Calculated properties

r2SCAN predicts that a neutral vacancy on the strontium sublattice in tetragonal SrAu2Ge2 in I4/mmm has a change of the net moment by a vacancy of 0.00 μB.

HSE06 predicts that rhombohedral Ca6ScCr(BO3)6 in R-3 has a calculated least direct gap of 5.47 eV, a density of 3.26 g/cm³ and an energy above competing phases of 27 meV/atom.